crystal  symmetry  functional  mixing enthalpy with respect to I41md BaAgSb and I41md BaAuSb [meV atom⁻¹]
Ba₂AgAuSb₂  Pc, no. 7  PBEsol  1.120